crystal  system  method  remark  result
GaN (wurtzite), Li content 4.17% and Nb content 4.17% of cation sites  zero external stress, random alloy modelled by one Ga$_{44}$Li$_{2}$Nb$_{2}$N$_{48}$ SQS  r2SCAN+rVV10  not checked against measurements  a-axis lattice parameter 3.193 Å; c 5.178 Å
gas-phase reaction [La(NEtMe)3]2 → 2 La(NEtMe)3  -  ωB97M(2)//PBE0-D3(BJ)  not checked against measurements  Δ$_{diss}$H(298 K) 213.9 kJ mol⁻¹
elementary step CH3C(O)CHCCHC* + * → CH2C(O)CHCCHC* + H* on Ir(111)  -  harmonic transition-state theory on rev-vdW-DF2  this method missed its lab check on barriers  base-10 logarithm of the forward reaction rate constant in s⁻¹ at 200 °C 5.4; base-10 logarithm of the forward reaction rate constant in s⁻¹ at 300 °C 6.6; base-10 logarithm of the forward reaction rate constant in s⁻¹ at 400 °C 7.4; log₁₀(k_−1/s⁻¹), reverse step, per site with θ = 1 for each reacting adsorbate, T = 300 °C 5.2
amorphous Al2O3 with 7.2 F per nm²  C atom (bonded to 3 H and Si; one of 3 alike) of intact adsorbed SiMe3Cl, coverage 0.90 per nm²  PBEsol ΔSCF on r2SCAN+rVV10 geometries  its lab check passed, but had no case like this; one small patch, and a learned potential made the glass; the surface is metastable, as it has a lower form  C 1s core-electron binding energy (CEBE) from the adsorbate-free substrate's vacuum level on a scale anchored to one measured line 290.31 eV
methylated amorphous SiO2 (a model of SiOCH), with 2.8 Si-CH3 and 1.4 OH per nm²  reaction O-H* + SiH3Me → O-SiH2Me* + H2 (SiH3Me = methylsilane), 1.45 nm² cell  optB88-vdW//r2SCAN+rVV10  r2SCAN+rVV10 missed its lab check on barriers; one patch of a glass that a learned potential made; the slab may have a lower form  transition-state energy relative to the adsorbed state 1.69 eV; ΔE$_{TS}$ (vs. separated reactants) 1.12 eV
N-for-O substitution in amorphous In-Ga oxide with 1 In to every 5 Ga  for E$_{F}$ at the conduction band minimum and ½N$_{2}$ and ½O$_{2}$ reservoirs, at the oxygen site formerly bound to gallium at 1.82 and 1.85 Å and indium at 2.13 Å  HSE06 hybrid DFT  a learned potential made the glass; not checked against measurements, and a related check on crystals missed; a single hole may be bound too weakly; one site in one model  E$_{f}$ (q = 0) 4.68 eV
substrate-free HfO$_{2}$ film 8 cation layers thick, cut parallel to the (100) plane of the tetragonal P42/nmc crystal  indexed with a = 3.6 Å, b = 3.6 Å, c = 5.2 Å, coverage of 3 H$_{2}$O per 37 Å² on each surface  r2SCAN+rVV10  not checked against measurements; it may have no barrier to the lower form; only metastable  average bond length d$_{avg}$ of surface O coordinated to 3 metal atoms 2.10 Å; average Bader charge of 3-fold coordinated surface O -1.32 e; average M–OH bond length for surface OH coordinated to 1 cation 2.05 Å; avg. OH Bader charge (at the surface, bound to 1 cation) -0.69 e; avg. M–OH bond length (surface OH, bound to 2 cations) 2.21 Å; average Bader charge of surface OH bonded to 2 cations -0.70 e
the gas-phase dissociative ionization e⁻ + SnF3(OH) → SnF3 + OH⁺ + 2 e⁻  -  B2GP-PLYP-D3(BJ)//ωB97X-D3(BJ)  not checked against measurements  0 K thermochemical threshold energy 16.55 eV